Q: What does non-SCC DFTB (tight binding) give for orthorhombic tridymite (silica) [C2221] (-1% biaxial strain in the (001) plane)?
A: The E_strain is 0.627 meV/atom and the ⟨σ_∥⟩ (tension positive) is -0.720 GPa.

Q: What does r2SCAN+D3(BJ) give for YHBr2 [P63/mmc] (+1.2% biaxial strain in the (0001) plane)?
A: The E_strain is 2.384 meV/atom and the ⟨σ_∥⟩ (tension positive) is 1.408 GPa.

Q: What does PET-OMat-S (machine-learned potential) give for zinc aluminate spinel [Fd-3m] (-2.25% uniaxial strain along [111], other dimensions held)?
A: The E_strain is 5.913 meV/atom and the longitudinal stress in uniaxial tension (+) or compression (−) is -8.710 GPa.

Q: What does Buckingham (force field) give for anatase titanium dioxide (-1.6% biaxial strain in the (001) plane)?
A: The E_strain is 7.988 meV/atom and the ⟨σ_∥⟩ (tension positive) is -7.151 GPa.

Q: What does r2SCAN give for AgYCaSrSe4 [P2/m] (+1.6% biaxial strain in the (001) plane, other dimensions held)?
A: The E_strain is 5.268 meV/atom and the ⟨σ_∥⟩ (tension positive) is 1.937 GPa.

Task: estimate the r2SCAN result for Hg4CdSe2Te3 [Imm2] (+1% biaxial strain in the (010) plane).
Answer: E_strain 1.358 meV/atom and ⟨σ_∥⟩ (tension positive) 0.668 GPa

Task: estimate the GFN1-xTB (tight binding) result for ordered In0.25Ga0.75N [P-4m2] (+0.75% uniaxial strain along [100]).
Answer: E_strain 0.316 meV/atom and longitudinal stress in uniaxial tension (+) or compression (−) 0.933 GPa

Q: What does PBEsol give for Bi2Mg2Ca [P-3m1] (+0.75% biaxial strain in the (0001) plane)?
A: The E_strain is 0.823 meV/atom and the ⟨σ_∥⟩ (tension positive) is 0.611 GPa.